First-principles data

* cubic boron nitride, B-site vacancy (V_B), charge -1, spin 1, about Cs symmetry, nucleus: B with 4 N at 1.52 to 1.59 Å, 1.52 Å from the atom with the most spin, mean of 4 alike: r2SCAN on HSE06 geometries (remark: in a test radical the isotropic part was over 25% off the all-electron value) isotropic component of the boron-11 hyperfine interaction -10.0 MHz, ¹¹B anisotropic hyperfine constant b (A∥ = a + 2b) 1.39 MHz